At the HSE06 level, interstitial B in Ge4Se3S (P-1) (an ordered alloy) shows a distance from the B atom to its nearest neighbour, S (charge +3) of 1.89 Å, a distance from the B atom to its nearest neighbour, S (charge +1) of 1.90 Å, a distance from the B atom to its nearest neighbour, S (charge -2) of 1.81 Å and a distance from the B atom to its nearest neighbour, S (charge -3) of 1.84 Å.
According to r2SCAN+rVV10, the B_i defect in CdI2-type hafnium disulphide (remark: the guest may have taken a host atom's site) has a distance from the B atom to its nearest neighbour, S (charge +3) of 1.84 Å.
According to DD-RSH-CAM, the B_i defect in 2H-molybdenum disulphide (P63/mmc) has a distance from the B atom to its nearest neighbour, S (charge +3) of 1.98 Å, a distance from the B atom to its nearest neighbour, S (charge +1) of 1.87 Å and a distance from the B atom to its nearest neighbour, S (charge -1) of 1.70 Å.
According to DD-RSH-CAM, the B_i defect in wurtzite cadmium sulphide has a distance from the B atom to its nearest neighbour, S (charge +3) of 1.83 Å, a distance from the B atom to its nearest neighbour, S (charge +1) of 1.66 Å and a distance from the B atom to its nearest neighbour, S (charge 0) of 1.72 Å.